Simulation summary

[r2SCAN+rVV10] Rb5Sb4 in C2/m: width of the transparency window above the lowest plasmon = 1.27 eV, bandwidth of hyperbolic dispersion = 0.23 eV, CIELAB chroma C*ab = 6, L* colour parameter = 56, CIE a* = 5, color coordinate b* = -3
[r2SCAN+rVV10] Lu2C2IBr in Cm: width of the transparency window above the lowest plasmon = 0.55 eV, bandwidth of hyperbolic dispersion = 2.01 eV, CIELAB chroma C*ab = 24, L* colour parameter = 60, CIE a* = 5, color coordinate b* = 23
[DFT (r2SCAN)] NaAu in Pm-3m: width of the transparency window above the lowest plasmon = 0.27 eV, bandwidth of hyperbolic dispersion = 0.00 eV, CIELAB chroma C*ab = 7, L* colour parameter = 82, CIE a* = 0.00, color coordinate b* = -7
[DFT (r2SCAN)] BaSrSi4 in P6/mmm: width of the transparency window above the lowest plasmon = 0.00 eV, bandwidth of hyperbolic dispersion = 0.20 eV, CIELAB chroma C*ab = 25, L* colour parameter = 73, CIE a* = 12, color coordinate b* = 22
[DFT (r2SCAN)] Li3RaHg2 in P6/mmm: width of the transparency window above the lowest plasmon = 0.17 eV, bandwidth of hyperbolic dispersion = 0.00 eV, CIELAB chroma C*ab = 12, L* colour parameter = 89, CIE a* = -4, color coordinate b* = 12
[r2SCAN+rVV10] NaAc2Cu3O6 in C2/m: width of the transparency window above the lowest plasmon = 0.35 eV, bandwidth of hyperbolic dispersion = 1.46 eV, CIELAB chroma C*ab = 18, L* colour parameter = 39, CIE a* = 10, color coordinate b* = -14
[r2SCAN+rVV10] CsY4Se5 in P-6m2: width of the transparency window above the lowest plasmon = 0.00 eV, bandwidth of hyperbolic dispersion = 0.40 eV, CIELAB chroma C*ab = 41, L* colour parameter = 58, CIE a* = 22, color coordinate b* = 35
[DFT (r2SCAN)] NaW2O6 in I4/mmm: width of the transparency window above the lowest plasmon = 1.47 eV, bandwidth of hyperbolic dispersion = 0.00 eV, CIELAB chroma C*ab = 64, L* colour parameter = 32, CIE a* = 64, color coordinate b* = -2
[DFT (r2SCAN)] InZrS2 in R3m: width of the transparency window above the lowest plasmon = 0.00 eV, bandwidth of hyperbolic dispersion = 0.37 eV, CIELAB chroma C*ab = 22, L* colour parameter = 58, CIE a* = -9, color coordinate b* = -20
[r2SCAN+rVV10] LiSrBiTe in P4/nmm: width of the transparency window above the lowest plasmon = 0.21 eV, bandwidth of hyperbolic dispersion = 1.75 eV, CIELAB chroma C*ab = 33, L* colour parameter = 58, CIE a* = 30, color coordinate b* = 12
[DFT (r2SCAN)] CsSe in P63/m: width of the transparency window above the lowest plasmon = 1.26 eV, bandwidth of hyperbolic dispersion = 1.31 eV, CIELAB chroma C*ab = 9, L* colour parameter = 36, CIE a* = 0.00, color coordinate b* = -9
[DFT (r2SCAN)] Hg2AuNbF6 in P-31m: width of the transparency window above the lowest plasmon = 0.00 eV, bandwidth of hyperbolic dispersion = 2.56 eV, CIELAB chroma C*ab = 18, L* colour parameter = 81, CIE a* = 0.00, color coordinate b* = 18
[DFT (r2SCAN)] Ba2SnSbO6 in Fm-3m: width of the transparency window above the lowest plasmon = 2.94 eV, bandwidth of hyperbolic dispersion = 0.00 eV, CIELAB chroma C*ab = 32, L* colour parameter = 18, CIE a* = 29, color coordinate b* = -12
[r2SCAN+rVV10] RbAuC4 in P6/mmm: width of the transparency window above the lowest plasmon = 0.41 eV, bandwidth of hyperbolic dispersion = 1.23 eV, CIELAB chroma C*ab = 10, L* colour parameter = 54, CIE a* = -10, color coordinate b* = -3
[DFT (r2SCAN)] K9Ca3Rh4Si4 in P4/mmm: width of the transparency window above the lowest plasmon = 0.00 eV, bandwidth of hyperbolic dispersion = 0.00 eV, CIELAB chroma C*ab = 15, L* colour parameter = 75, CIE a* = -1, color coordinate b* = 15
[r2SCAN+rVV10] Li4PtH4 in I4/m: width of the transparency window above the lowest plasmon = 0.00 eV, bandwidth of hyperbolic dispersion = 0.00 eV, CIELAB chroma C*ab = 32, L* colour parameter = 65, CIE a* = 21, color coordinate b* = 25
[r2SCAN+rVV10] NaBa2O in Cmme: width of the transparency window above the lowest plasmon = 0.76 eV, bandwidth of hyperbolic dispersion = 0.00 eV, CIELAB chroma C*ab = 19, L* colour parameter = 74, CIE a* = 6, color coordinate b* = 18
[r2SCAN+rVV10] CaY2Te3 in Immm: width of the transparency window above the lowest plasmon = 0.00 eV, bandwidth of hyperbolic dispersion = 0.00 eV, CIELAB chroma C*ab = 17, L* colour parameter = 39, CIE a* = 11, color coordinate b* = -13
[r2SCAN+rVV10] Lu2ScSe4 in Cmmm: width of the transparency window above the lowest plasmon = 0.90 eV, bandwidth of hyperbolic dispersion = 0.01 eV, CIELAB chroma C*ab = 13, L* colour parameter = 51, CIE a* = 0.00, color coordinate b* = -13
[DFT (r2SCAN)] K2Au in Pnma: width of the transparency window above the lowest plasmon = 0.61 eV, bandwidth of hyperbolic dispersion = 0.00 eV, CIELAB chroma C*ab = 65, L* colour parameter = 69, CIE a* = -5, color coordinate b* = 65
[DFT (r2SCAN)] Os2O5Cl2 in I4/mmm: width of the transparency window above the lowest plasmon = 0.02 eV, bandwidth of hyperbolic dispersion = 0.52 eV, CIELAB chroma C*ab = 21, L* colour parameter = 64, CIE a* = -15, color coordinate b* = 15
[DFT (r2SCAN)] 1H-CaAlSi: width of the transparency window above the lowest plasmon = 0.00 eV, bandwidth of hyperbolic dispersion = 0.14 eV, CIELAB chroma C*ab = 9, L* colour parameter = 70, CIE a* = -9, color coordinate b* = -1
[DFT (r2SCAN)] Li2Ag2Al in R-3m: width of the transparency window above the lowest plasmon = 0.00 eV, bandwidth of hyperbolic dispersion = 0.00 eV, CIELAB chroma C*ab = 7, L* colour parameter = 93, CIE a* = -3, color coordinate b* = 6
[r2SCAN+rVV10] Lu5Hg2N5 in I4/mmm: width of the transparency window above the lowest plasmon = 0.01 eV, bandwidth of hyperbolic dispersion = 0.29 eV, CIELAB chroma C*ab = 1, L* colour parameter = 66, CIE a* = 0.00, color coordinate b* = 1
[DFT (r2SCAN)] YSn3Te4 in Pm-3m: width of the transparency window above the lowest plasmon = 0.12 eV, bandwidth of hyperbolic dispersion = 0.00 eV, CIELAB chroma C*ab = 13, L* colour parameter = 87, CIE a* = -6, color coordinate b* = 12
[DFT (r2SCAN)] LiRu2As in Fm-3m: width of the transparency window above the lowest plasmon = 0.00 eV, bandwidth of hyperbolic dispersion = 0.00 eV, CIELAB chroma C*ab = 19, L* colour parameter = 66, CIE a* = -4, color coordinate b* = -18
[r2SCAN+rVV10] CaTeBrF in P21/m: width of the transparency window above the lowest plasmon = 0.06 eV, bandwidth of hyperbolic dispersion = 0.97 eV, CIELAB chroma C*ab = 9, L* colour parameter = 57, CIE a* = -9, color coordinate b* = -2
[DFT (r2SCAN)] MgTaN2 in I41/amd: width of the transparency window above the lowest plasmon = 0.16 eV, bandwidth of hyperbolic dispersion = 1.26 eV, CIELAB chroma C*ab = 42, L* colour parameter = 74, CIE a* = 16, color coordinate b* = 39
[r2SCAN+rVV10] KNa4Sb4 in Immm: width of the transparency window above the lowest plasmon = 0.15 eV, bandwidth of hyperbolic dispersion = 2.52 eV, CIELAB chroma C*ab = 5, L* colour parameter = 76, CIE a* = -2, color coordinate b* = -4
[DFT (r2SCAN)] Li3Au3GeSb2 in Imm2: width of the transparency window above the lowest plasmon = 0.00 eV, bandwidth of hyperbolic dispersion = 0.00 eV, CIELAB chroma C*ab = 36, L* colour parameter = 89, CIE a* = -8, color coordinate b* = 36
[DFT (r2SCAN)] Sr2TaReO6 in Fm-3m: width of the transparency window above the lowest plasmon = 1.03 eV, bandwidth of hyperbolic dispersion = 0.00 eV, CIELAB chroma C*ab = 30, L* colour parameter = 51, CIE a* = 0.00, color coordinate b* = -30
[r2SCAN+rVV10] AcTeSe in P4bm: width of the transparency window above the lowest plasmon = 0.00 eV, bandwidth of hyperbolic dispersion = 1.12 eV, CIELAB chroma C*ab = 38, L* colour parameter = 67, CIE a* = 14, color coordinate b* = 35